| crystal | system | theory | remark | transition-state Bader charge of the reacting Ga atom [e] |
|---|---|---|---|---|
| bare GaSb(110) | etch step (*Sb)2(*SbH)GaCl → the surface without it + GaCl(g) (GaCl leaving; once the site has reacted with 1 HCl), 1.58 nm² cell | r2SCAN+rVV10 | it's only for a move to another site; the saddle may be that of another motion | 0.58 |